* ordered Hf0.5Zr0.5O2 (space group Pc), Mn_Hf defect, polar orthorhombic phase, Hf and Zr in alternate (001) planes, charge +1, spin 2, about C1 symmetry, nucleus: O with 1 Mn at 1.88 Å, 1 Hf at 2.14 Å and 2 Zr at 2.15 to 2.33 Å, 1.88 Å from the atom with the most spin: DD-PBE0 on HSE06 geometries (remark: a state with opposed spins is lower; the ground state is unsure) a_iso(¹⁷O) 1.11 MHz, anisotropic ¹⁷O hyperfine coupling constant b (A∥ = a + 2b) 2.79 MHz, ¹⁷O nuclear quadrupole coupling e²Qq/h -3.73 MHz, ∫(ρ↑ − ρ↓) dV over the atom's Voronoi cell -0.025 electrons
* monoclinic HfO2 (space group P21/c), Nb_Hf-O_i, charge 0, spin 1/2, about C1 symmetry, nucleus: O with 2 O at 2.03 to 2.28 Å and 3 Hf at 2.11 to 2.35 Å, part of the defect and with the most spin: PBEsol on HSE06 geometries (remark: this charge is never the stable one) a_iso(¹⁷O) -37.6 MHz, anisotropic ¹⁷O hyperfine coupling constant b (A∥ = a + 2b) -83.4 MHz, ¹⁷O nuclear quadrupole coupling e²Qq/h -7.00 MHz, ∫(ρ↑ − ρ↓) dV over the atom's Voronoi cell 0.525 electrons